Computed values

elemental silicon, complex formed by an interstitial sodium atom and zinc on a lattice site, charge 0, spin 1/2, about Cs symmetry, nucleus: Si with 3 Si at 2.33 to 2.40 Å, 1 Zn at 2.45 Å and 1 Na at 2.73 Å, 4.02 Å from the atom with the most spin, mean of 2 alike by HSE06 hybrid DFT (remark: probably depends on the cell's size) -> integrated spin magnetization in the atom's Voronoi volume 0.030 electrons, Ns↑ − Ns↓ in the atom's PAW sphere 0.001 electrons, p-projected spin magnetization within the atom's PAW sphere 0.012 electrons, d-orbital spin population in the atom's PAW sphere 0.001 electrons
alpha-Al2O3 [R-3c], F on O's site next to F on O's site, charge -1, spin 1/2, about C1 symmetry, nucleus: O with 4 Al at 1.84 to 2.07 Å, 2.98 Å from the atom with the most spin by HSE06 hybrid DFT (remark: this charge is never the stable one) -> oxygen-17 hyperfine interaction tensor eigenvalue closest to zero -62.0 MHz, ¹⁷O A-tensor eigenvalue of intermediate magnitude -62.2 MHz, oxygen-17 hyperfine interaction tensor eigenvalue farthest from zero -88.0 MHz, A_iso^core(¹⁷O) 5.95 MHz
Ga vacancy near the SiO2 interface on both polar faces of GaN, 3.3 Å into the GaN from interface 1, the Ga face, (0001), of GaN against SiO2, at a site bonded to 4 N by r2SCAN meta-GGA (remark: one site in one model; a metastable level in HSE06; the defect moves or rebonds away from this site; a broken-symmetry spin state; the same calculation in HSE06 missed its lab check) -> (+2/+1) charge transition level above the VBM of GaN 0.16 eV
a single Mg adatom on diamond(111), with one H on each top C atom by r2SCAN+rVV10 (remark: this method missed its lab check on barriers; a barrier under about 0.01 eV isn't resolved) -> hopping diffusion barrier E_hop along the lowest-barrier direction 0.000 eV
zircon (ZrSiO4), complex formed by a nitrogen-on-oxygen substitution and a fluorine-on-oxygen substitution, charge +1, spin 1/2, about Cs symmetry, nucleus: O with 1 Si at 1.63 Å and 2 Zr at 2.12 to 2.30 Å, 2.78 Å from the atom with the most spin, mean of 2 alike by HSE06 hybrid DFT -> oxygen-17 hyperfine interaction tensor eigenvalue closest to zero -5.63 MHz, ¹⁷O A-tensor eigenvalue of intermediate magnitude -5.76 MHz, oxygen-17 hyperfine interaction tensor eigenvalue farthest from zero -19.1 MHz, A_iso^core(¹⁷O) 3.39 MHz
Ta impurity in a Σ7 [-111](321) symmetric tilt boundary of FCC Cu, substituting for Cu, 4.18 solute atoms per nm² by PBEsol + Landauer transport (remark: the same calculation in r2SCAN missed its lab check on pure metals' clean boundaries; may not be converged) -> excess specific resistance relative to the clean boundary 0.537 fΩ m², specific resistance (resistance × area) 0.692 fΩ m², average electron reflection coefficient 44.2 %, Landauer conductance per unit cross-sectional area 0.6390 ×10¹⁵ S/m²
SiCl2I2 on the Si-terminated (110) surface of Mo5Si3 by rev-vdW-DF2 (remark: this method missed its lab check) -> adsorption energy ΔE_ads (exothermic negative) -0.77 eV, formation energy with HCl(g), SiH4(g), HI(g) and H2(g) as reference species -3.64 eV
BaTiO3 (perovskite, 8 f.u. cell, 6 Pb in place of Ba), one quasi-random cell, stress-free, space group P4mm, pseudocubic axes a ≤ b ≤ c, single domain at 0 K and fixed strain by r2SCAN+rVV10 with PBEsol's Born charges and ε∞ (remark: this method missed its lab check; the cell is polar, so this may be a frozen ferroelectric's response) -> large-signal εr (E ∥ b, ±1 MV/cm) 129, induced dipole moment per unit volume along b in a 1 MV/cm field 11.34 μC/cm2, ESD at 1 MV/cm along b 5.51 J/cm³